monoclinic Ba₃MgSi₂ (space group P2₁/m) by DFT (PBE) => net spin moment 0.00 μB/atom
cubic Li₂CoGe (space group F-43m) by r2SCAN meta-GGA => net spin moment 0.00 μB/atom
orthorhombic Tl₂Pt₃Se₄ (space group Fmmm) by r2SCAN+rVV10 => net spin moment 0.00 μB/atom
hexagonal molybdenum(VI) oxide (space group P6₃/m) by r2SCAN+rVV10 => net spin moment 0.00 μB/atom
tetragonal TiWB₂ (space group I4₁md) by r2SCAN meta-GGA => net spin moment 0.00 μB/atom
KPt3Br7 (space group R3) by r2SCAN+rVV10 => net spin moment 0.00 μB/atom
orthorhombic MgFe₂P₂ (space group Pbcm) by DFT (PBEsol) => net spin moment 0.00 μB/atom
trigonal yttrium oxycyanamide (space group P-3m1) by DFT (PBE) => net spin moment 0.00 μB/atom
orthorhombic lanthanum lutetium oxide by DFT (PBE) => net spin moment 0.00 μB/atom
monoclinic CsTaB₂O₆ (space group Cm) by r2SCAN+rVV10 => net spin moment 0.00 μB/atom
tetragonal sodium perrhenate (space group I4₁/amd) by optB86b-vdW => net spin moment 0.00 μB/atom
Ca2CoO4 (space group P21/c) by r2SCAN+U => net spin moment 0.00 μB/atom